DFT results

r2SCAN gives selenium incorporated on the tellurium sublattice (Se_Te) (next to 1 Be) in Cd4BeTe5 in Cm (site fraction 1/15) a ΔE_sub of -0.45 eV.
PBEsol predicts that chalcopyrite SnCdAs2 in I-42d has a modulus of rigidity (Hill average) of 24.25 GPa, a Young's modulus E in the Hill approximation of 63.52 GPa, a stiffness matrix element C11 of 76.93 GPa, a stiffness matrix element C12 of 45.43 GPa, a stiffness matrix element C13 of 45.21 GPa and a stiffness matrix element C33 of 75.69 GPa. In experiments on it, the Young's modulus is 75 GPa.
r2SCAN gives Sn2InPt3La3 in Amm2 an a of 4.209 Å, a length of lattice vector b of 13.29 Å, a c of 7.687 Å, a volumetric mass density of 10.46 g/cm^3, a ⟨d_NN⟩ of 2.949 Å and a mean interatomic distance between tin and its 12 nearest neighbouring atoms of 3.229 Å.
HSE12s gives neutral nickel on the aluminum site (Ni_Al) in AlNi3Co3Nb in Amm2 (cell size N_atoms = 32) a DOS within ~0.4 eV of E_F of 0.270 states/eV per atom, a spin polarisation near the Fermi level of -11.53 %, a cell spin magnetic moment of 26.86 μ_B and a highest spin moment of any atom of 2.135 μ_B.